Computed values

Cl6 Li2 Te1 [P-31m], nanosheet, 2 layers
functional: HSE06+D3
computed E_g^dir: 3.750 eV

Ag1 Mg1 Rb1 Te2 [I-4m2]
functional: HSE06
computed E_g^dir: 2.332 eV

ordered Hg0.5Zn0.5S [R3m]
functional: LDA
computed E_g^dir: 0.395 eV

Ga2 Ge1 Se1 [I-42d]
functional: optB86b-vdW
computed E_g^dir: 0.218 eV

Ga3P2As [Cc], (010) surface, 17.5 Å film
functional: TASK
computed E_g^dir: 2.181 eV

Ag2HgGeS3Se [Cm], (010) surface, 4.0 Å film
functional: HISS+SOC
computed E_g^dir: 3.316 eV

ordered BaSe0.5Te0.5 [Pmmn], (010)-oriented surface, 10.2 Å film
functional: HSEsol
computed E_g^dir: 2.377 eV

As2 Hf1 Mg1 [R3m], (11-20)-oriented surface, 7.6 Å film
functional: r2SCAN+SOC
computed E_g^dir: 0.346 eV

C1 F2 Y2 [P-3m1]
functional: HSE06
computed E_g^dir: 2.152 eV

ordered Mg0.2Cd0.8O [I4/mmm], (110)-oriented surface, 4.6 Å film
functional: HSE06
computed E_g^dir: 2.071 eV

As1 Ba1 F1 Hg1 [P4/nmm], (100)-oriented surface, 6.7 Å film
functional: PBEsol
computed E_g^dir: 0.574 eV

F1 H4 Na5 [C2/m], (110)-oriented surface, 9.5 Å film
functional: MS-B86bl
computed E_g^dir: 3.203 eV

Cd1 Li2 S4 Si1 [I-4], (100)-oriented surface, 8.4 Å film
functional: HISS
computed E_g^dir: 4.184 eV
experiment: bulk Cd1 Li2 S4 Si1 (orthorhombic, Pmn21): band gap = 3.76 eV

Li1 O1 Rb1 [Pnma], (100)-oriented surface, 9.7 Å film
functional: EV93
computed E_g^dir: 0.448 eV

ordered Sr0.5Ca0.5O [P4/mmm], (110)-oriented surface, 22.3 Å film
functional: TASK
remark: doubtful: the result may have an error that comes from the set-up or the analysis
computed E_g^dir: 3.276 eV

Cd2 Hg1 Se2 Te1 [Imm2]
functional: HSE12+SOC
computed E_g^dir: 0.770 eV
direction-averaged hole mass m_h (harmonic mean): 0.155 m_e

V2MoO6 [P42/mnm], (101) surface, 8.1 Å film
functional: r2SCAN
remark: doubtful: the gap is so narrow that the bands may be crossed or inverted
computed E_g^dir: 0.112 eV

Pt1 S2 [Pbca], nanosheet, 4 layers
functional: HSE06
computed E_g^dir: 2.552 eV

ordered Ga0.8Al0.2As [I-4], (100)-oriented surface, 9.0 Å film
functional: r2SCAN
computed E_g^dir: 1.193 eV
experiment: Ga0.8Al0.2As (alloy, F-43m): band gap = 1.7 eV (film, host layers of quantum well solar cell)

Cs2 Pd1 S2 [Immm], (010)-oriented surface, 7.4 Å film
functional: HSE06
computed E_g^dir: 2.127 eV

Sb2 Zn1 [P21/c], (100)-oriented surface, 9.8 Å film
functional: r2SCAN
computed E_g^dir: 0.977 eV

O6 Rh2 W1 [P42/mnm], (001)-oriented surface, 18.0 Å film
functional: r2SCAN+SOC
remark: doubtful: the gap is so narrow that the bands may be crossed or inverted
computed E_g^dir: 0.135 eV

O2 Pd1 Rb2 [Immm], (010)-oriented surface, 12.3 Å film
functional: HSE12s
computed E_g^dir: 2.055 eV

Be1 Cl6 Sb1 Tl1 [P3], nanosheet, 1 layer
functional: HSE06
computed E_g^dir: 4.085 eV

BeAg2I4 [I-42m], (101) surface, 11.2 Å film
functional: HISS
computed E_g^dir: 4.311 eV

CsZnAs [C2/m], (010) surface, 4.2 Å film
functional: HSE06
computed E_g^dir: 0.846 eV

MgLa2HfO6, (11-20) film, about 11 Å thick, with Se for the outermost O
functional: HSE06
computed E_g^dir: 3.762 eV

ordered CdS0.75Te0.25 [Cm], (010)-oriented surface, 10.6 Å film
functional: HSE06
computed E_g^dir: 2.371 eV

SrPb2F6 [Immm], (100) surface, 8.3 Å film
functional: HSE06
computed E_g^dir: 5.962 eV

Na2Li2SrP2 [R-3m]
functional: r2SCAN
computed E_g^dir: 1.734 eV

Ag2 S2 Sr1 [P-3m1], (0001)-oriented surface, 6.9 Å film
functional: HISS+SOC
computed E_g^dir: 2.466 eV

Ag1 Bi1 F2 S1 [Cmcm], (110)-oriented surface, 11.0 Å film
functional: HSE06
remark: doubtful: the cells may differ in a second way, such as a distortion that only some of them made, so their differences needn't come from the stated change
computed E_g^dir: 3.786 eV